formula & case & functional & remark & B_VRH [GPa] & Hill shear modulus, G_H [GPa] \\
\hline
tetragonal (P42/nmc) phase of Hf0.75Zr0.25O2 doped with Y on 12.5% of cation sites, with 3.12% of the O sites vacant for charge compensation & σ = 0, single SQS configuration, Hf21Zr7Y4O62 & r²SCAN+rVV10 & not checked against measurements & 205 & 70 \\
polar orthorhombic (Pca21) HfO2 with Al on 12.5% of the cation sites and W on 6.25% of the cation sites & stress-free, one quasi-random Hf26Al4W2O64 cell & DFT (PBEsol) & not checked against measurements & 148 & 80 \\
tetragonal (P42/nmc) Hf0.5Zr0.5O2 with Sr on 3.12% of the cation sites and Ta on 6.25% of the cation sites & stress-free, one quasi-random Zr15Hf14Ta2SrO64 cell & r²SCAN+rVV10 & not checked against measurements; the tetragonal cell is distorted, and is tetragonal only on average & 225 & 74 \\
polar Pca2₁ phase of HfO2 with 9.38 cat.% Al and 9.38 cat.% V & σ = 0, single SQS configuration, Hf26Al3V3O64 & DFT (PBEsol) & not checked against measurements & 159 & 71 \\
Ga-substituted polar orthorhombic Hf0.25Zr0.75O2 with Ga on 12.5% of cation sites and 3.12% of the O sites vacant to compensate it & σ = 0, single SQS configuration, Zr21Hf7Ga4O62 & DFT (LDA) & not checked against measurements; the polar phase is strongly distorted; uncertain, as one strain is very soft & 194 & 68 \\
Hf0.5Zr0.5O2 (polar orthorhombic, Pca2_1) co-doped with Al on 3.12% and Gd on 3.12% of cation sites, with charge-compensating vacancies on 1.56% of the O sublattice & σ = 0, single SQS configuration, Hf15Zr15AlGdO63 & DFT (LDA) & not checked against measurements & 218 & 104 \\
monoclinic HfO2, space group P21/c, with Y on 12.5% and W on 6.25% of cation sites & σ = 0, single SQS configuration, Hf26Y4W2O64 & r²SCAN+rVV10 & not checked against measurements & 168 & 94 \\
Tm-substituted polar orthorhombic Hf0.5Zr0.5O2 with Tm on 6.25% of cation sites and 1.56% of the O sites vacant to compensate it & σ = 0, single SQS configuration, Hf15Zr15Tm2O63 & DFT (PBEsol) & not checked against measurements & 209 & 100 \\
polar Pca2₁ phase of Hf0.5Zr0.5O2 with 6.25 cat.% Ga and 6.25 cat.% P & σ = 0, single SQS configuration, Hf14Zr14Ga2P2O64 & hybrid DFT (HSE06) & not checked against measurements & 164 & 80 \\